Computed values

lead lutetium tantalate (space group R3) | r²SCAN | net magnetic moment: 0.00 μB/atom
Ta5Nb5B7C3 (space group Amm2) | GGA-PBE | formation energy: -0.72 eV/atom
magnesium dioxide (space group Pa-3) | r2SCANh | net magnetic moment: 0.00 μB/atom
Pb3PdO4 (space group P4mm) | HSE06+D3 | computed band gap: 1.37 eV
lithium hexatitanate (space group C2/m) | r²SCAN | density: 3.25 g/cm³ | energy above competing phases: 27 meV/atom | cohesive energy: 6.42 eV/atom
GdOsGa3 (space group Pm-3m) | r²SCAN | shear modulus: 70 GPa | Young's modulus: 178 GPa
WCl4 (space group C2) | r2SCAN+U+rVV10 | volume: 23.6 Å³/atom
CsAgZrSe3 (space group Cmcm) | r2SCAN+rVV10 | volume: 27.7 Å³/atom
scheelite-type europium orthoarsenate | r2SCAN+rVV10 | computed least direct gap: 0.60 eV
K35F39 (space group P2/m) | HSE | computed least direct gap: 3.24 eV
FeAl3O6 (space group R3) | HSE | net magnetic moment: 0.00 μB/atom
Rb2PdS6 (space group P42/m) | DD-r2SCANH with spin-orbit coupling | excess of the least direct gap over the band gap by DD-r2SCANH: 0.35 eV